DFT results

- ordered Ge0.625Si0.375 (Cm), -2% (010) biaxial strain: HSE maximum distance from Si to its first-shell neighbors 2.401 angstrom, out-of-plane strain normal to (010) 0.960 %
- ordered Si0.5Ge0.125Sn0.375 (Pmm2): r²SCAN maximum distance from Si to its first-shell neighbors 2.587 angstrom
- Na2ZnSiS2Se2 (Fmm2): r²SCAN maximum distance from Si to its first-shell neighbors 2.277 angstrom
- SnSiGe2 (Pmm2), -2.4% uniaxial strain along [100]: r²SCAN maximum distance from Si to its first-shell neighbors 2.575 angstrom, avg. transverse strain ε_T 0.560 %
- SnSi3 (Imm2), +1.6% uniaxial strain along [001]: HSE maximum distance from Si to its first-shell neighbors 2.579 angstrom, avg. transverse strain ε_T -0.307 %
- WSi2C3 (Imm2), uniaxial strain ∥ [001]: +0.75%: r²SCAN maximum distance from Si to its first-shell neighbors 1.902 angstrom, avg. transverse strain ε_T -0.228 %
- Si7C (Pmm2): r²SCAN maximum distance from Si to its first-shell neighbors 2.405 angstrom
- SiC (silicon carbide) (C2/m), uniaxial strain ∥ [100]: -3.6%: HSE maximum distance from Si to its first-shell neighbors 1.913 angstrom, avg. transverse strain ε_T 0.513 %
- TiSi3C4 (Amm2), uniaxial strain ∥ [010]: +2.25%: r²SCAN maximum distance from Si to its first-shell neighbors 1.957 angstrom, avg. transverse strain ε_T -0.574 %
- Sr2SiF8 (C2/m), uniaxial strain ∥ [001]: +3%: HSE maximum distance from Si to its first-shell neighbors 1.720 angstrom, avg. transverse strain ε_T -0.680 %
- orthorhombic SiS2 (Ibam), +1.5% uniaxial strain along [100]: HSE06+D3 maximum distance from Si to its first-shell neighbors 2.126 angstrom
- PdNi3Si4 (Amm2): r²SCAN maximum distance from Si to its first-shell neighbors 2.896 angstrom
- NbMo4Si (Amm2): r²SCAN maximum distance from Si to its first-shell neighbors 3.238 angstrom
- orthorhombic barium disilicide: r²SCAN maximum distance from Si to its first-shell neighbors 2.416 angstrom
- FeB-type hafnium monosilicide (Pnma), +0.5% (100) biaxial strain: r²SCAN maximum distance from Si to its first-shell neighbors 2.876 angstrom, out-of-plane strain normal to (100) -0.395 %
- ordered Ge1.5Si1.5C (Pmm2), at 4.5 GPa: r²SCAN maximum distance from Si to its first-shell neighbors 2.295 angstrom, volumetric strain -3.376 %